First-principles data

Crystal & Symmetry & Functional & Result \\
\hline
CaV$_2$(PO$_4$)$_2$ & C2/c & r²SCAN+U & closest P–O contact distance 1.52 Å; closest V–O contact distance 2.08 Å; closest Ca–O contact distance 2.29 Å \\
GaCrSnO$_6$ & P4$_2$nm & r²SCAN+U & closest Cr–O contact distance 1.85 Å; closest Ga–O contact distance 1.96 Å; closest Sn–O contact distance 2.02 Å \\
BaAg$_2$Sb$_2$ & I4/mmm & r²SCAN+rVV10 & closest Ag–Sb contact distance 2.83 Å; closest Ba–Sb contact distance 3.69 Å \\
Y$_2$Cu$_5$Zn$_5$ & Pmmm & r2SCAN & closest Cu–Zn contact distance 2.50 Å; NN Zn–Zn separation 2.55 Å; closest Y–Zn contact distance 2.93 Å \\
Ca$_{14}$Zn$_4$Al$_{12}$O$_{35}$ & F23 & r2SCAN & closest Al–O contact distance 1.76 Å; closest Zn–O contact distance 2.00 Å; closest Ca–O contact distance 2.27 Å \\
Ta$_3$WMn$_8$ & P1 & r2SCAN & NN Mn–Mn separation 2.35 Å; closest Ta–Mn contact distance 2.75 Å; closest W–Mn contact distance 2.75 Å \\
CsRhPuS$_3$ & P2$_1$/m & r²SCAN+rVV10 & closest Rh–S contact distance 2.31 Å; closest Pu–S contact distance 2.70 Å; closest Cs–S contact distance 3.50 Å \\
ScHfZr$_4$Si$_4$ & P4/m & r2SCAN & NN Si–Si separation 2.46 Å; closest Zr–Si contact distance 2.77 Å; closest Hf–Si contact distance 2.80 Å; closest Sc–Si contact distance 2.81 Å \\